At the LAK on r2SCAN geometries level, a Zn atom (bonded to 4 O; 3.69 Å from the defect) at an O vacancy holding one H (charge +1; as H on metal; the missing O was bonded to 4 Zn; nearest metals Zn at 1.9 Å, Zn at 2.0 Å, Zn at 2.0 Å, Zn at 2.6 Å and In at 3.0 Å) in a-In-Zn-O (cation ratio In:Zn = 1:5) (remark: such values missed their lab check; a learned potential made the glass) shows a C_Q (e²qQ/h) of ⁶⁷Zn of -38.4 MHz.
At the LAK on r2SCAN geometries level, a Zn atom (with a share of the trapped electrons; neighbours O at 1.99, 2.03 and 2.13 Å; nearest metal Ga at 2.47 Å; 2.48 Å from the defect) at interstitial H (charge -1; as a hydroxyl; nearest metals Zn at 2.4 Å, Ga at 2.4 Å, Zn at 2.5 Å, Zn at 2.7 Å and Zn at 2.7 Å) in a-Ga-Zn-O (cation ratio Ga:Zn = 1:5) (remark: such values missed their lab check; a learned potential made the glass; metals trap two of the electrons, and in HSE06 such forms are almost never as stable as charge +1; includes a lasting rearrangement of the glass) shows a C_Q (e²qQ/h) of ⁶⁷Zn of -22.5 MHz and a quadrupole asymmetry parameter η of 0.51.
At the HSE06 on r2SCAN geometries level, a Zn atom (bonded to 4 O; 2.46 Å from the defect) at interstitial H (charge +1; as a hydroxyl; nearest metals Zn at 2.5 Å, Zn at 2.5 Å, Zn at 2.5 Å, Zn at 2.8 Å and Zn at 2.8 Å) in a-Ga-Zn-O (cation ratio Ga:Zn = 1:2) (remark: such values missed their lab check; a learned potential made the glass; the sign means little, as η is near 1) shows a C_Q (e²qQ/h) of ⁶⁷Zn of -19.5 MHz.
At the DFT (r2SCAN) level, a Zn atom (bonded to 4 O; 2.70 Å from the defect) at interstitial H (charge +1; as a hydroxyl; nearest metals Zn at 2.2 Å, Zn at 2.5 Å, Ga at 2.7 Å, Zn at 2.7 Å and Ga at 2.8 Å) in a-Ga-Zn-O (cation ratio Ga:Zn = 1:1) (remark: such values missed their lab check; a learned potential made the glass; includes a lasting rearrangement of the glass) shows a C_Q (e²qQ/h) of ⁶⁷Zn of -16.2 MHz and a quadrupole asymmetry parameter η of 0.14.
According to DFT (r2SCAN), a Zn atom (bonded to 3 O; to 4 O without the defect; 2.21 Å from the defect) at an O vacancy holding two H (charge +2; as one H on metal and a hydroxyl; the missing O was bonded to 1 In and 3 Zn; nearest metals Zn at 1.9 Å, Zn at 2.0 Å, In at 2.2 Å, Zn at 2.2 Å and Zn at 2.8 Å) in a-In-Zn-O (cation ratio In:Zn = 1:2) (remark: such values missed their lab check; a learned potential made the glass) has a C_Q (e²qQ/h) of ⁶⁷Zn of 56.1 MHz and a quadrupole asymmetry parameter η of 0.34.